- SrCa2As2 [#164], Bi replacing Ca, 1 in 12: vdW-DF-cx (remark: doubtful: the moment doesn't fit the electron count, so bands are partly filled on this k-mesh) total spin magnetic moment of the cell 0.562 μ_B, largest on-site spin moment 0.153 μ_B